Computed values

## AgIn4 (I4/m), (001) surface, 4.9 Å film
HISS results
remark: doubtful: it includes the strain energy of another functional's geometry
surface energy σ: 0.47 J m-2

## Co3 Fe1 Y2 (P63/mmc, #194), (10-10)-oriented surface, 4.4 Å thick layer
HSE06 results
remark: doubtful: it includes the strain energy of another functional's geometry
surface energy σ: 0.92 J m-2

## Cd3 Hg2 S2 Te3 (R3m, #160), (11-20)-oriented surface, 4.4 Å thick layer
vdW-DF2 results
remark: doubtful: it includes the strain energy of another functional's geometry
surface energy σ: 0.25 J m-2

## Y3GaSe2 (Immm), (010) surface, 11.5 Å film
r²SCAN+rVV10 results
remark: doubtful: it includes the strain energy of another functional's geometry
surface energy σ: 0.88 J m-2

## C2 P1 S3 Y6 (C2/m, #12), (010)-oriented surface, 5.6 Å thick layer
r²SCAN+SOC results
surface energy σ: 1.98 J m-2

## Pt1 Si2 Ti1 (Pmn21, #31), (010)-oriented surface, 16.7 Å thick layer
r²SCAN results
surface energy σ: 1.61 J m-2

## F6 Ga1 Y1 (Fm-3m, #225), (001)-oriented surface, 4.1 Å thick layer
PBEsol results
surface energy σ: 0.74 J m-2

## Eu2O2S (P-3m1), (11-20) surface, 5.8 Å film
HSE06 results
remark: doubtful: it includes the strain energy of another functional's geometry
surface energy σ: 1.13 J m-2

## Au1 P1 Sr1 (P-6m2, #187), (11-20)-oriented surface, 4.3 Å thick layer
r²SCAN results
surface energy σ: 0.86 J m-2

## Li1 Na1 Te1 (Pnma, #62), (100)-oriented surface, 11.4 Å thick layer
HSE06 results
surface energy σ: 0.56 J m-2

## Cu1 Pt2 (Pnma, #62), (001)-oriented surface, 12.2 Å thick layer
PBEsol results
surface energy σ: 1.97 J m-2

## O5 Ru2 (C2/m, #12), (001)-oriented surface, 9.7 Å thick layer
PBEsol results
surface energy σ: 0.78 J m-2